When Cd5OS4 (I-4m2, #119) is calculated with r2SCAN, the V/N is 23 Å³ per atom. We ran r2SCAN+rVV10 on Cu2Sr4NaSi2Cl3 (R-3m, #166) and found that its V/N is 25 Å³ per atom.